Task: estimate the DD-r2SCAN result for Sn_{Hf} in monoclinic HfO2 (space group P21/c) (net spin moment: 0 μB for charge 0, 1 μB for charge -1) (remark: one charge is never the lowest (negative U); the host also self-traps holes; such values missed their lab check).
Answer: free-to-bound emission linewidth at 0 K (hole capture in charge state -1) 0.64 eV

Task: estimate the r²SCAN result for Cd_{i} in Si (net spin moment: 0 μB for charge +2, 1 μB for charge +1) (remark: one charge is never the lowest (negative U); such values missed their lab check).
Answer: spectral width of the emission at T = 0 K (e⁻ capture, initial q = +2) 0.04 eV and free-to-bound emission linewidth at 0 K (hole capture in charge state +1) 0.04 eV

Q: What does DD-r2SCAN give for Sb_{Si} in beta-Si3N4 (net spin moment: 0 μB for charge -1, 1 μB for charge -2) (remark: it has rearranged away from the named sites; such values missed their lab check)?
A: The free-to-bound emission linewidth at 0 K (hole capture in charge state -2) is 0.56 eV.

Q: What does HSE06 give for the V_{Si}–V_{Si} center in 4H-SiC (space group P63mc) (both on k sites of Si, spin moment 2 μB in charge state 0 and 3 μB in charge state -1) (remark: the same atoms are lower as another defect; the spin is unsure; may be a broken-symmetry spin state; such values missed their lab check)?
A: The spectral width of the emission at T = 0 K (e⁻ capture, initial q = 0) is 0.33 eV and the free-to-bound emission linewidth at 0 K (hole capture in charge state -1) is 0.41 eV.

Q: What does r²SCAN give for N_{Ga} in GaN (spin magnetic moments of 0 and 1 μB in charge states 0 and -1, respectively, metastable in charge state 0) (remark: such values missed their lab check)?
A: The free-to-bound emission linewidth at 0 K (hole capture in charge state -1) is 0.40 eV.

Task: estimate the r²SCAN result for the H_{i}–F_{i} center in alpha-quartz SiO2 (net spin moment: 1 μB for charge -1, 0 μB for charge -2) (remark: one charge is never the lowest (negative U); the pair isn't bound at some charges; such values missed their lab check).
Answer: free-to-bound emission linewidth at 0 K (hole capture in charge state -2) 0.65 eV